Calculated properties

Crystal & System & Method & Remark & Result \\
\hline
Al/Ta co-substituted Pca2₁ HfO$_{2}$ (Al on 6.25% of cation sites, Ta on 6.25% of cation sites) & clamped to the polar phase's (001) plane at -2% biaxial strain, in its own lowest orientation, one quasi-random Hf28Al2Ta2O64 cell & r²SCAN+rVV10 & - & effective CN of O 3.3; mean O bond length 2.106 Å \\
the transition state of the gas-phase ligand exchange Sn(CH3)2Cl2 + Al(CH3)3 → Sn(CH3)3Cl + Al(CH3)2Cl & singlet path & ωB97X-D3(BJ) & - & bond-breaking Sn···Cl distance 2.49 Å; Mayer bond order of the breaking Sn–Cl bond 0.62; bond-breaking Al···C distance 2.01 Å; Mayer bond order of the breaking Al–C bond 0.85; r_Sn–C (forming bond) 2.88 Å; MBO of the forming Sn–C bond 0.25 \\
δ-Ni$_{2}$Si(100) slab with one atom of its terminating Ni plane replaced by Zr & axes b < a < c & r²SCAN+rVV10 on rescaled rev-vdW-DF2 geometries & the same calculation in rev-vdW-DF2 missed its lab check on pure metals & segregation energy ΔE$_{seg}$ referenced to a like site 4.4 Å beneath the surface (negative values favour this site) -1.11 eV \\
HfO$_{2}$ + 18.8 at.% Ho (cation basis), orthorhombic Pbca, antipolar, with 4.69% of O sites empty to balance the dopant charge & stress-free, one quasi-random Hf26Ho6O61 cell & r2SCAN & not checked against measurements; the polar phase is strongly distorted; a more distorted form of the stress-free antipolar phase is lower & energy relative to the polar orthorhombic Pca2_1 phase 1.1 meV per formula unit \\
gas-phase dissociative ionization e⁻ + Hf(NHtBu)(OMe)3 → Hf(NHtBu)(OMe)2 + OCH3⁺ (rearranged) + 2 e⁻ & - & B2GP-PLYP-D3(BJ)//ωB97X-D3(BJ) & not checked against measurements & thermochemical threshold at 0 K 12.39 eV \\
atomically adsorbed chlorine on O-covered Mo$_{3}$Si(110) (Si-terminated, initial O coverage 8.9 per nm²) & 1.35 nm² cell & rev-vdW-DF2 & this method missed its lab check on clean surfaces; the surface itself rearranges; the layer has a lower arrangement that the search missed & ΔE$_{ads}$ (negative for stable adsorption) -3.59 eV \\
pristine ($\bar{1}$11) facet of monoclinic-phase ZrO$_{2}$ & ordered monolayer of the carboxylic acid C12H22O2 (R-COOH → RCOO* + H*, R = undec-10-enyl, H* on a surface anion), 4.51 molecules per nm², 2 per cell & rev-vdW-DF2 & this kind of calculation missed its lab check & height of the monolayer's topmost atom above that of the uncoated surface, excluding hydrogen atoms 12.3 Å \\
zinc-blende ZnTe & complex formed by an Al-for-Zn substitution and a N-for-Te substitution, charge 0, C3v symmetry, atom: the defect's Al, with 1 N, 3 Te and 3 Zn as neighbours & r2SCAN & further local modes may be missing & on-site force constant along the stiffest axis (all other atoms fixed) 15.7 eV/Å²; on-site force constant along the intermediate principal axis (all other atoms fixed) 6.17 eV/Å²; lowest eigenvalue of the single-atom Hessian (all other atoms frozen) 6.17 eV/Å² \\
Al$_{2}$O$_{3}$ layer on the (0001) surface of GaN & Ga atom (bonded to 3 N at 1.91 to 1.93 Å and 1 O at 1.99 Å; 3.9 Å from the defect's centre; 0.9 Å into the GaN from the interface at the Ga face (0001) of GaN) at an O vacancy with added H (charge +3; 2.7 Å into the amorphous Al2O3 from the interface at the Ga face (0001) of GaN) in a stack & r²SCAN ΔSCF on HSE06 geometries & atoms' shifts narrowly missed their lab check; one small model of the interface; the glass has partly ordered; includes a wider rearrangement of the stack; atoms move off their sites; the passivant doesn't stay bonded at the defect & Ga 2p core-level shift relative to the mean binding energy inside defect-free GaN 1.23 eV \\
pristine rhodium (111) substrate & C atom (in C4CrO4; bonded to O and Cr, and to Rh of the surface; C-O 1.21 Å, C-Cr 1.90 Å, C-surface Rh 2.10 Å) of reacted Cr(CO)6 (split into C4CrO4 (on Rh) and 2 × CO (on Rh)), coverage 1.01 per nm² & PBEsol ΔSCF on r²SCAN+rVV10 geometries & its lab check passed, but had no case like this; other products may be lower & C 1s core-level binding energy (CLBE, Fermi-level reference, aligned to one measured peak) 285.35 eV \\
Y$_{3}$Al$_{5}$O$_{12}$ garnet & Re-for-Al substitution, on the 16a site with 6 O neighbours at a mean 1.92 Å & r²SCAN with HSE06 band edges & such peaks were too low in GaN & PL peak position for radiative electron capture by the +2 charge state 3.09 eV \\
GaN(10-10), with one NH2 on each top Ga and one H on each top N, after replacing 4.1 NH2 per nm² by Br & reaction NH2(surface) + HBr(g) → Br(surface) + NH3(g), 0.99 nm² cell & HSE06//r²SCAN+rVV10 & not checked against measurements & mean energy of reaction for building up this coverage from zero -1.04 eV; average ΔE of reaction over the coverage range from 2.0 per nm² to the present coverage -0.91 eV \\
zinc blende Zn0.67Mg0.33O with Sc on 12.5% of the cation sites and compensating vacancies on 6.25% of the cation sites & stress-free, one quasi-random Zn23Mg16Sc6O48 cell & r²SCAN+rVV10 & - & effective CN of Zn 3.9; mean Zn bond length 1.969 Å; effective CN of Mg 4.0; mean Mg bond length 1.962 Å; effective CN of Sc 4.1; mean Sc bond length 1.999 Å \\
adsorbed Si$_{2}$H$_{6}$ → adsorbed SiH$_{3}$SiH$_{2}$ + adsorbed H on Co/Si-terminated CoSi(100) bearing 3.2 Me-amd ligands per nm² & 1.56 nm² cell, Me-amd: N,N'-dimethylacetamidinate & r²SCAN+rVV10//rev-vdW-DF2 & the same calculation in rev-vdW-DF2 missed its lab check on clean surfaces' barriers; the layer has a lower arrangement that the search missed; the slab's lower magnetic state isn't used; the clean surface's cell may differ in width & difference in gas-referenced transition-state energy between the covered and clean surfaces (covered − clean) 1.21 eV \\
solid Er(bipy)(C6H9O2)3 (C6H9O2 has SMILES CCC(=O)C=C(C)[O-]) & molecular crystal, space group P21/c, 4 formula units per primitive cell & rev-vdW-DF2 & - & mean bond length ⟨d(Er–O)⟩ 2.302 Å; mean bond length ⟨d(Er–N)⟩ 2.544 Å; shortest intermolecular d(O···H) 2.26 Å; shortest intermolecular d(C···H) 2.61 Å; shortest intermolecular hydrogen–hydrogen contact distance 2.09 Å \\
pristine (111) facet of Pd & ordered monolayer of the carboxylic acid C7H6O2 (R-COOH → RCOO* + ½ H2, R = phenyl), 3.81 molecules per nm², 2 per cell & r²SCAN+rVV10 on rev-vdW-DF2 geometries & not checked against measurements; r2SCAN+rVV10's magnetism here may be an artefact & per-molecule reaction energy ΔE$_{r}$ (from the uncoated surface and gaseous reactant, ΔE$_{r}$ < 0 favorable) -0.79 eV; bare-substrate work function 5.35 eV \\